{"compound": "Sc3Hf2Pb3", "space_group": "P6_3/mcm", "method": "the Boltzmann equation for a metal (on r2SCAN's electron-phonon coupling, with PBEsol's spin-orbit correction)", "electron mean free path λ at 300 K (r2SCAN, with any SOC correction) [nm]": 4.0, "phonon-limited electrical resistivity at 300 K [uOhm cm]": 56.07, "r2SCAN square-wire resistivity ρ (w = 8 nm, T = 300 K, any SOC correction included) [uOhm cm]": 47.1, "Drude relaxation time at 300 K (r2SCAN, with any spin-orbit correction) [fs]": 12.0, "ρ_max/ρ_min over directions (r2SCAN, SOC-corrected where applicable)": 1.99, "minimum over directions of the phonon-limited resistivity ρ at 300 K (r2SCAN, with SOC correction if any) [uOhm cm]": 37.49}
{"compound": "LaGaTe2", "space_group": "P2_1/m", "method": "HSE06", "computed band gap E_g [eV]": 1.52}
{"compound": "orthorhombic Ni3(AsO4)2", "measured": "Ni3(AsO4)2 (phase not stated): formation enthalpy -1849.3 kJ/mol (298.15 K)", "method": "r2SCAN+U+rVV10", "formation enthalpy [eV/atom]": -1.41}
{"compound": "Rb2Ta3Br9", "space_group": "C2/m", "method": "r2SCAN with independent particles and HSE06's gap, where absorption reaches 1 per μm", "remark": "by direct transitions alone, 0.11 eV above the indirect gap", "optical absorption edge taken at α = 1 μm⁻¹ [eV]": 1.94}
{"compound": "ZrTa2B4", "space_group": "Immm", "method": "r2SCAN", "incompressibility [GPa]": 278}
{"compound": "hexagonal VB2", "measured": "resistivity 13 μΩ cm", "method": "PBEsol", "intrinsic resistivity at 300 K [uOhm cm]": 7.4}
{"compound": "Nowotny–Juza LiMgAs", "method": "HSE06", "computed band gap E_g [eV]": 1.94}
{"compound": "Sc5Bi4Te", "space_group": "I4/m", "method": "PBEsol", "theoretical density [g cm⁻³]": 7.64, "ΔE vs. competing phases [meV per atom]": 5, "DOS at the Fermi level [per eV per atom]": 0.31}
{"compound": "TlSeS(0 0 1) surface", "space_group": "C2", "method": "r2SCAN+rVV10", "surface energy γ [J m-2]": 0.28}
{"compound": "Ho2MgGeO6", "space_group": "P21/c", "method": "r2SCAN", "incompressibility [GPa]": 186}
{"compound": "Ag2HgSiSeS3", "space_group": "Cm", "method": "a thermal average over PBEsol's bands (fitted to HSE06's, with spin-orbit coupling)", "electron conductivity mass m*_c from the HSE06 band structure [mₑ]": 0.204}
{"compound": "CaZrN2", "space_group": "R-3m", "method": "r2SCAN", "cell volume per atom [Å³/atom]": 13.3}
{"compound": "Zn2GeSe4", "space_group": "I-4", "method": "HSE06", "formation enthalpy [eV/atom]": -0.62}
{"compound": "MnPd5S", "space_group": "P4/mmm", "method": "HSE06", "computed band gap E_g [eV]": 0.00}
{"compound": "Ca3GaN3", "space_group": "P6_3/m", "method": "TASK", "computed band gap E_g [eV]": 2.25}
{"compound": "Li2SnSiS4", "space_group": "I-42m", "method": "HSE06", "computed direct band gap [eV]": 2.58}
{"compound": "InGeTe3", "space_group": "P-31m", "system": "bands: hse06, direction: fastest, kelvin: 300, field: 100, length: 50, height: 0.6", "method": "ensemble Monte Carlo (on r2SCAN's valleys corrected by HSE06, with an input set by hand)", "remark": "with an input chosen by hand", "electron v_avg from x = 0 to 50 nm under an applied field of 100 kV/cm [10⁷ cm/s]": 0.89, "MC-simulated electron mobility μ_n along the applied field [cm²/(V s)]": 170}
{"compound": "defect chalcopyrite ZnIn2Te4", "method": "MPB, on r2SCAN+rVV10 with the gap of HSE06", "short-wavelength limit of anomalous group-velocity dispersion in a waveguide [nm]": 922}
{"compound": "ordered Mg0.75Cd0.25S", "space_group": "P-43m", "method": "r2SCAN+rVV10", "formation enthalpy [eV/atom]": -1.43}
{"compound": "Sc2CuSi3", "space_group": "P6/mmm", "method": "r2SCAN", "formation enthalpy [eV/atom]": -0.63}
{"compound": "Y3GeSe2", "space_group": "Immm", "method": "r2SCAN", "cell volume per atom [Å³/atom]": 24.6}
{"compound": "Zr4N(01-12) surface", "space_group": "P-3m1", "method": "r2SCAN", "surface energy γ [J m-2]": 1.68}
{"compound": "tetragonal MoB(1 1 4) surface", "method": "PBEsol", "vacuum work function [eV]": 4.57}
{"compound": "DyRh2Si2(0 0 1) surface", "space_group": "P4/nmm", "method": "r2SCAN", "surface energy γ [J m-2]": 1.77}